First-principles data

Task: estimate the HSE06 result for interstitial O in non-crystalline Ga-Zn oxide of metal ratio Ga:Zn = 2:1 (Fermi level at the conduction band minimum, against ½O2) (remark: a learned potential made the glass; not checked against measurements, and a related check on crystals missed).
Answer: formation energy standard deviation among defect sites, charge 0 0.17 eV and formation energy standard deviation among defect sites, charge -2 0.42 eV

Q: What does HSE06 give for an O vacancy holding one H in amorphous In-Ge oxide (In:Ge = 5:1) (Fermi level at the conduction band minimum, against ½O2 and ½H2) (remark: a learned potential made the glass; not checked against measurements)?
A: The formation energy standard deviation among defect sites, charge +1 is 0.24 eV.

Q: What does HSE06 (relaxed in HSE06) give for chlorine substituting for oxygen in amorphous indium zinc oxide with In:Zn = 2:1 (Fermi level at the conduction band minimum, against ½Cl2 and ½O2) (remark: a learned potential made the glass; not checked against measurements; some sites trap no further electrons)?
A: The formation energy standard deviation among defect sites, charge +1 is 0.45 eV.

Q: What does r²SCAN give for a-In-Ga-Zn-O (In:Ga:Zn = 4:1:1) containing an Cl_i defect (Fermi level at the conduction band minimum, against ½Cl2) (remark: a learned potential made the glass; not checked against measurements)?
A: The formation energy standard deviation among defect sites, charge -1 is 0.23 eV.

Task: estimate the HSE06 (relaxed in HSE06) result for V_O in a-In-W-O (In:W = 5:1) (Fermi level at the conduction band minimum, against ½O2) (remark: a learned potential made the glass; not checked against measurements; single trapped electrons weren't searched, and may be lower in hybrids; at some sites another trap is over 1 eV lower).
Answer: formation energy standard deviation among defect sites, charge 0 0.79 eV

Q: What does HISS give for single hydrogen atom at an oxygen vacancy site in amorphous In-Hf-Zn oxide, cation ratio In:Hf:Zn = 3:1:2 (Fermi level at the conduction band minimum, against ½O2 and ½H2) (remark: a learned potential made the glass; not checked against measurements; some of its traps are shallow in r2SCAN, and may ionise in a larger cell; at some sites another trap is over 1 eV lower)?
A: The formation energy standard deviation among defect sites, charge -1 is 0.91 eV.

Task: estimate the HSE06 (relaxed in HSE06) result for interstitial F in non-crystalline In-Zn oxide of metal ratio In:Zn = 1:1 (Fermi level at the conduction band minimum, against ½F2) (remark: a learned potential made the glass; not checked against measurements).
Answer: formation energy standard deviation among defect sites, charge -1 0.33 eV

Q: What does DD-PBE0 give for the chlorine-on-oxygen substitutional defect in amorphous indium-gallium-zinc oxide (In:Ga:Zn molar ratio of 1:4:1) (Fermi level at the conduction band minimum, against ½Cl2 and ½O2) (remark: a learned potential made the glass; not checked against measurements)?
A: The formation energy standard deviation among defect sites, charge +1 is 0.50 eV.

Task: estimate the r²SCAN result for interstitial H in amorphous In2O3 (in cells of 150 atoms) (Fermi level at the conduction band minimum, against ½H2) (remark: a learned potential made the glass; not checked against measurements).
Answer: formation energy standard deviation among defect sites, charge +1 0.23 eV and std. dev. of ΔE_f among defect sites (charge state -1, only hydride sites kept at -1) 0.36 eV

Task: estimate the HISS result for interstitial H in non-crystalline In-Sn oxide of metal ratio In:Sn = 9:1 (Fermi level at the conduction band minimum, against ½H2) (remark: a learned potential made the glass; not checked against measurements; some of its traps are shallow in r2SCAN, and may ionise in a larger cell).
Answer: formation energy standard deviation among defect sites, charge -1 0.57 eV

Q: What does r²SCAN give for a-In-Ga-Zn-O (In:Ga:Zn = 3:2:1) containing an O_i defect (Fermi level at the conduction band minimum, against ½O2) (remark: a learned potential made the glass; not checked against measurements, and a related check on crystals missed)?
A: The formation energy standard deviation among defect sites, charge -2 is 0.28 eV.

Task: estimate the HSE06 (relaxed in HSE06) result for chlorine substituting for oxygen in amorphous indium gallium oxide with In:Ga = 1:2 (Fermi level at the conduction band minimum, against ½Cl2 and ½O2) (remark: a learned potential made the glass; not checked against measurements).
Answer: formation energy standard deviation among defect sites, charge +1 0.63 eV